Calculated properties

orthorhombic Si₂N₂O (Cmc2₁, No. 36), Arᵢ center, in the lowest form on its migration path by DFT (r2SCAN) (remark: not checked against measurements) => lowest principal elastic dipole moment at charge 0 (positive sign: defect expands the lattice) 10.3 eV, middle principal value of the elastic dipole tensor Pij at q = 0 (positive = expands the crystal) 12.6 eV, maximum eigenvalue of the elastic dipole tensor Pij for q = 0 (positive = expansive) 15.6 eV
monoclinic ZrO₂ (P2₁/c, No. 14), C_O–Ge_Zr complex, charge +4, at a 3-fold site of O, C1 symmetry by RPBE at r²SCAN's lattice => interatomic distance d_C–O from the defect C, averaged over 2 adjacent O atoms 1.279 Å
amorphous In-Ga-O with In:Ga = 1:1, O atom (bonded to 1 In and 2 Ga; 2.82 Å from the defect) at an O vacancy holding one H (charge -1; as H on metal; the missing O was bonded to 1 In and 3 Ga; nearest metals In at 1.5 Å, Ga at 1.7 Å, Ga at 2.1 Å, Ga at 2.7 Å and Ga at 3.0 Å) by DFT (r2SCAN) (remark: such values missed their lab check; a learned potential made the glass; metals trap two of the electrons, and in HSE06 such forms are almost never as stable as charge +1; includes a lasting rearrangement of the glass) => C_Q (e²qQ/h) of ¹⁷O 6.27 MHz, asymmetry ηQ of the quadrupole coupling tensor 0.19
wurtzite ZnO (P63mc), Rh on Zn's site, charge 0, spin 3/2, about C3v symmetry, nucleus: O with 4 Zn at 1.96 to 1.98 Å, 4.99 Å from the atom with the most spin, mean of 3 alike by r²SCAN on HSE06 geometries (remark: in a test radical the isotropic part was over 25% off the all-electron value) => a_iso(¹⁷O) -1.24 MHz, ¹⁷O dipolar hyperfine coupling T (A∥ = a_iso + 2T) -0.23 MHz
the aqueous equilibrium [Ce(NO3)(H2O)7]²⁺ ⇌ [Ce(NO3)(OH)(H2O)6]⁺ + H⁺, ligand, in any protonation state: nitrate by PBE0-D3(BJ)/SMD//B3LYP-D4 with no outer waters and a literature proton hydration energy (remark: the same calculation in ωB97M-V/SMD missed its lab check; the method's mean absolute error on like measurements is 4.1 log units) => ionisation constant pKa at 25 °C 8.4
gaseous MnCp(CO)(NCMe), name: (acetonitrile)(carbonyl)(cyclopentadienyl)manganese by binary-encounter-Bethe (BEB) theory on Hartree-Fock orbitals with an ωB97M-V threshold (remark: not checked against measurements; a ground state's spin is unsure) => total electron-impact ionization cross section at 8 eV 0.424 Å², total electron-impact ionization cross section at 10 eV 1.27 Å², total electron-impact ionization cross section at 12 eV 2.30 Å², total electron-impact ionization cross section at 15 eV 3.95 Å², total electron-impact ionization cross section at 20 eV 7.98 Å², total electron-impact ionization cross section at 30 eV 14.8 Å²
cubic ordered Ga₀.₇₅Al₀.₂₅P (P-43m, No. 215), C_Al center, an ordered alloy, in the growth that favours it most, with chemical potentials relative to the elements of 0 eV for C and -1.49 eV for Al by r²SCAN with HSE06 band edges (remark: not checked against measurements) => charge-state +1 formation energy (EF at the VB maximum) 2.39 eV, charge-state 0 formation energy (EF at the VB maximum) 3.82 eV, charge-state -1 formation energy (EF at the VB maximum) 5.36 eV, formation energy with the Fermi level at midgap 3.53 eV
fluorinated monoclinic HfO2(001), with 7.6 bridging F per nm², after replacing 3.8 O per nm² by 2 F each, removal of one surface atom as HfF4(g), 1.05 nm² cell by rev-vdW-DF2//r²SCAN+rVV10 (remark: not checked against measurements; an upper bound; the starting surface has a lower form) => E_removal (easiest site found, any ligands from the surface) 3.87 eV
bixbyite In2O3 (Ia-3), N on O's site next to Zn on In's site, charge +2, spin 1, on the In site with 6 O at a mean 2.19 Å, about C1 symmetry, nucleus: Zn with 4 O at 1.98 to 2.10 Å and 1 N at 2.21 Å, part of the defect, 2.21 Å from the atom with the most spin by hybrid DFT (HSE06) (remark: the isotropic part lacks core polarization) => isotropic part of the zinc-67 hyperfine coupling -1.35 MHz, b(⁶⁷Zn) (hyperfine convention A∥ = a + 2b) 1.88 MHz
H-Si(100) surface (2×1, 1 H on each dimer atom), etch step (*Si)2(*SiH)SiI + I2(g) → (*Si)(*SiH)SiI2 + *SiI (I2 breaking the Si-Si back bond), 1.18 nm² cell by transition-state theory on HSE06-D3(BJ)//r²SCAN+rVV10 with a ωB97M-V cluster correction (remark: r2SCAN+rVV10 missed its lab check on barriers; a lower path may exist) => log10 of the reaction rate per free site in s⁻¹ from the gas phase at 1 Torr and 25 °C -20.1, log10 of the reaction rate per free site in s⁻¹ from the gas phase at 1 Torr and 250 °C -10.8, log10 of the reaction rate per free site in s⁻¹ from the gas phase at 1 Torr and 600 °C -5.7, log base 10 of the per-second reaction rate constant of the adsorbed species at 25 °C -16.4, log base 10 of the per-second reaction rate constant of the adsorbed species at 250 °C -4.1, log base 10 of the per-second reaction rate constant of the adsorbed species at 600 °C 2.4
t-KNbO₃(001) (space group P4mm) between Ru-terminated RuAl(001) electrodes in short circuit, 16 cation planes thick, ending in NbO2 below and KO above, CsCl-type RuAl strained to fit the film, abrupt single-domain model, polarized toward the top interface by LDA on r²SCAN+rVV10 geometries (remark: the same calculation in HSE06 missed its lab check; the electrode is strained by up to 5.8%; sensitive to the k-mesh; carriers spilled into the film in r2SCAN+rVV10, so barriers and fields reflect a pinned band edge, not the interface) => electron barrier height for polarization directed away from the interface 0.30 eV, Schottky barrier for electrons ΦBn (P toward the contact) -0.31 eV, hole barrier height for polarization directed away from the interface 1.21 eV, Φp (P pointing toward the interface) 1.83 eV
α-cristobalite SiO2(101) with 4.9 OCH3 per nm², reacted H2O (split into CH4O (with CH3 from the slab, with no bond to the surface) and H (on O)), coverage 0.61 per nm² by r²SCAN on r²SCAN+rVV10 geometries (remark: other products may be lower) => change in vacuum level on adsorption (after minus before) 0.09 eV
CF₂ on an unpassivated rutile GeO₂(110) surface, coverage 0.93 per nm², intact by r²SCAN+rVV10 => distortion energy of the surface on adsorption 2.09 eV, E(adsorbate in adsorbed geometry) − E(relaxed free adsorbate) 0.09 eV, interaction energy of the strained adsorbate and surface in the distortion/interaction analysis -4.40 eV, ΔEc,nl on adsorption (nonlocal dispersion term) -0.25 eV, zero-point vibrational energy difference upon adsorption 0.13 eV, highest harmonic wavenumber of the adsorbate 1157 cm-1
C₂H₅ adsorbed on Rh(111) already carrying 9.9 F adatoms per square nanometre, 1.01 nm² cell by rev-vdW-DF2 (remark: this method missed its lab check on clean surfaces) => formation energy (reference species: CH₄(g), H₂(g)) 0.84 eV, shift in adsorption energy vs. the clean surface (positive if weaker) -0.10 eV
amorphous In-Ga-Zn oxide (In:Ga:Zn = 2:1:3), 12 O atoms (those within 4 Å of the defect) at an O vacancy holding one H (charge -1; as H on metal; the missing O was bonded to 3 In and 1 Zn; nearest metals In at 2.0 Å, Zn at 2.4 Å, In at 2.4 Å, In at 2.5 Å and Zn at 2.9 Å) by DFT (r2SCAN) (remark: not checked against measurements; a learned potential made the glass; metals trap two of the electrons, and in HSE06 such forms are almost never as stable as charge +1; includes a lasting rearrangement of the glass; without the cell's charged background, about 0.2 eV higher per unit of positive charge) => initial-state ⟨EB(defect) − EB(no defect)⟩ for the O 1s level of the same atoms 0.00 eV
aqueous-phase conversion of [Mn(CH₂N₅)(H₂O)₅]⁺ to [Mn(CH₂N₅)(OH)(H₂O)₄] with release of H⁺, ligand, in any protonation state: 5-aminotetrazolate by ωB97M-V/SMD//B3LYP-D4 with 12 explicit outer waters (remark: this method missed its lab check; the method's mean absolute error on like measurements is 1.6 log units) => ionisation constant pKa at 25 °C 9.5, ΔrG⦵(25 °C) 54.3 kJ/mol